{"formula": "V6Mo2Mn", "sg": "C2/m", "case": "(001) surface, 18.9 Å film", "xc": "r2SCAN meta-GGA", "average nearest-neighbor distance [angstrom]": 2.466, "film thickness measured between the outermost atomic centers [angstrom]": 17.99, "shortest interatomic contact [angstrom]": 2.319}
{"formula": "ordered Cd0.5Zn0.5Se (11-20)", "sg": "#160", "case": "4.1-Å-thick slab", "xc": "r2SCAN meta-GGA", "average nearest-neighbor distance [angstrom]": 2.453, "film thickness measured between the outermost atomic centers [angstrom]": 2.754, "shortest interatomic contact [angstrom]": 2.371}